Simulation summary

- Cd6STe5 (space group P3m1, No. 156): HSE06 hybrid DFT formation energy -0.59 eV per atom